Computed values

When a (110)-oriented surface of Ti$_{8}$Ta (No. 139) (film thickness 18.4 Å) is calculated with MACE-MPA-0 (machine-learned potential), the surface energy is 1.5 J m⁻².
When Ba$_{2}$MgF$_{6}$ (No. 139) is calculated with SevenNet-0 (machine-learned potential), the G$_{VRH}$ is 29.78 GPa, the modulus of elasticity (Hill average) is 75.82 GPa, the elastic stiffness coefficient c$_{11}$ is 108.8 GPa, the elastic stiffness coefficient c$_{12}$ is 26.30 GPa, the elastic stiffness coefficient c$_{13}$ is 37.89 GPa and the elastic stiffness coefficient c$_{33}$ is 81.07 GPa.
We ran PBEsol on Ca2IrPdZn (Imm2) and found that its volume is 20 Å³/atom.
When MgYPt$_{2}$ (No. 225) is calculated with LDA (remark: doubtful: it includes the strain energy of another functional's geometry), the ΔH$_{f}$ is -1.0 eV atom⁻¹.
We ran PBEsol on a neutral interstitial hydrogen atom in Han purple (BaCuSi$_{2}$O$_{6}$) (No. 139) (calculated in a cell of 40 atoms) and found that its total magnetic moment per cell is 5 μ_B and its largest on-site spin moment is 0.789 μ_B.
We ran PBEsol on palladium substituting for hafnium in B1 hafnium(IV) carbide (dopant: Pd, 25%) and found that its mean density of states in a window of roughly ±0.4 eV centred on E$_{F}$ is 0.511 states/eV per atom.
We ran PBEsol+DMFT on Rb$_{2}$MnI$_{6}$ (No. 225) and found that its largest persistent d-electron local moment in the paramagnet is 3.771 μ_B and its largest instantaneous d-shell magnetic moment is 3.937 μ_B.
We ran r²SCAN on a neutral O vacancy in MgYSc2O (P4/mmm) (30-atom cell) and found that its mean density of states in a window of roughly ±0.4 eV centred on E$_{F}$ is 0.796 states/eV per atom.
We ran r²SCAN+D3(BJ)-ATM on selenium substituting for nitrogen (3-fold site) in CaN$_{6}$ (No. 70) (dopant: Se, 2.08%) and found that its total magnetic moment per cell is 1 μ_B and its largest on-site spin moment is 0.189 μ_B.
We ran r²SCAN on Ca$_{3}$Ni$_{2}$Ga$_{3}$ (No. 12) and found that its ΔH$_{f}$ is -0.4 eV atom⁻¹.
We ran SevenNet-l3i5 (machine-learned potential) on FeCoPt (No. 187) and found that its elastic stiffness coefficient c$_{44}$ is 54.24 GPa, its ν (Hill average) is 0.366, its polycrystalline longitudinal elastic wave velocity v$_{l}$ is 5.753 km s⁻¹, its S-wave velocity of the polycrystalline material is 2.646 km s⁻¹ and its Debye temperature (elastic) is 380.7 K.
When a (0001)-oriented surface of VMo$_{4}$ (No. 166) (film thickness 4.5 Å) is calculated with HSE06, the calculated band gap is 0.0 eV.
We ran AM05 on a (100)-oriented surface of Rb$_{2}$PdH$_{4}$ (No. 139) (film thickness 6.0 Å) and found that its ionisation energy is 4.1 eV.
We ran r²SCAN on zinc substituting for tin in CaPd$_{2}$Sn (No. 194) (sublattice concentration 1/8) and found that its substitutional energy is 0.5 eV.
When antimony substituting for iridium in Ti$_{3}$IrO (No. 140) (sublattice concentration 1/8) is calculated with r²SCAN, the lattice parameter a is 5.667 angstrom, the unit cell dimension c is 8.456 angstrom, the ⟨d⟩ from the doped site to its 8 NNs is 2.817 angstrom and the relative change in volume per atom is 1.053 %.
We ran PBEsol+SOC on Gd$_{2}$TaNbO$_{8}$ (No. 3) and found that its largest on-site spin moment is 6.742 μ_B and its magnitude of the largest atomic orbital magnetic moment is 0.015 μ_B.